{"formula": "tetragonal Al₄Ba", "sg": "I4/mmm", "case": "(100) slab, 6.8 Å slab", "xc": "PET-OMAD-S (machine-learned potential)", "surface energy [J/m2]": 0.79}